{"compound": "hexagonal C40 TiSi2", "method": "r²SCAN", "a-axis resistivity at room temperature [μΩ-cm]": 12, "c-axis resistivity at room temperature [μΩ-cm]": 18, "lab value": "TiSi2 (Fddd): resistivity 18 μΩ cm (298 K), resistivity 16.9 μΩ cm (bulk material, depends strongly on preparation)"}
{"compound": "HfTiO4", "space_group": "P21212", "method": "r²SCAN", "cohesive energy with SOC [eV atom⁻¹]": 7.19}